At the LDA on r2SCAN+rVV10 geometries level, a free-standing (0001) film of 6 cation layers cut from hexagonal (P-3m1) La2O3 (1 scandium in place of lanthanum per 53 Å² cell, outermost cation layer, clean surfaces, 2×2, Miller indices from a 3.9×3.9×6.1 Å cell) (remark: the same calculation in r2SCAN+rVV10 missed its lab check; includes a lasting rearrangement of the host) shows an E_seg relative to the middle of the film (negative means favorable) of -0.137 eV per Sc.
According to r2SCAN+rVV10, a free-standing ZrO2 slab (parent phase: monoclinic P21/c, orientation: (001), cation layers: 6) (bare 2×1 supercell of 54 Å² with 2 Sc substituting for Zr and 1 O vacancy, dopants in cation layer 2 from the surface) (remark: this method missed its lab check; includes a move of the O vacancy to the surface; the doped film is only metastable with the dopants in the middle; includes a rearrangement of a face with the dopants in the middle) has an E_seg relative to the middle of the film (negative means favorable) of -0.318 eV per Sc.